compound & system & theory & remark & nearest Ta neighbour distance from the Ru solute [Å] & nearest Mo neighbour distance from the Ru solute [Å] & Bader charge of the ruthenium solute [e] & Ru solute Voronoi volume [Å^3] \\
\hline
Ru segregated to the coincidence interface between Mo(110) and body-centered cubic Ta(110) & most stable site, one solute atom per 0.63 nm², matched at 9:8 surface cells, rotated by 19.5°, Ta strained by 1.1% and 1.1% & r2SCAN meta-GGA & an idealized interface, with no sites tried inside the Ta; an atom of the conductor has entered the other material & 2.60 & 2.68 & -1.33 & 16.2 \\